DFT results

Within r2SCAN meta-GGA, the recoil ejection of Cl from the surface of initially bare Si(100), with buckled dimers (p(2×2)), then modified (added Cl: 3.4 per nm²) (kick along the outward normal to the Cl atom, which has 1 Cl-Si bond to the surface and is outermost, 1.18 nm² cell at 0 K) (remark: on a coarse k-mesh that may miss the band edges) is found to have a calculated initial band gap of the slab (before the kick) of 0.88 eV.